Calculated properties

[LAK on r2SCAN geometries] amorphous Ga-Zn-O with Ga:Zn = 1:5, Zn atom (bonded to 4 O; 2.56 Å from the defect) at interstitial H (charge +1; as a hydroxyl; nearest metals Zn at 2.4 Å, Zn at 2.6 Å, Zn at 3.1 Å, Ga at 3.1 Å and Zn at 3.1 Å) (remark: such values missed their lab check; a learned potential made the glass): C_Q(⁶⁷Zn) = 17.4 MHz
[LAK on r2SCAN geometries] amorphous Ga-Zn oxide (Ga:Zn = 1:1), Zn atom (bonded to 5 O; 2.96 Å from the defect) at interstitial H (charge -1; as a hydroxyl; nearest metals Zn at 2.4 Å, Zn at 2.5 Å, Ga at 2.6 Å, Ga at 2.8 Å and Zn at 3.0 Å) (remark: such values missed their lab check; a learned potential made the glass; metals trap two of the electrons; includes a lasting rearrangement of the glass; the sign means little, as η is near 1): C_Q(⁶⁷Zn) = -17.6 MHz
[LAK on r2SCAN geometries] amorphous In-Zn-O with In:Zn = 1:2, Zn atom (bonded to 4 O at 1.94 to 2.05 Å), quenched structure 4, no defects (remark: such values missed their lab check; a learned potential made the glass): C_Q(⁶⁷Zn) = 13.3 MHz
[LAK on r2SCAN geometries] amorphous In-Zn oxide (In:Zn = 1:5), Zn atom (bonded to 4 O at 1.98 to 2.13 Å), defect-free, quenched sample 5 (remark: such values missed their lab check; a learned potential made the glass): C_Q(⁶⁷Zn) = 12.1 MHz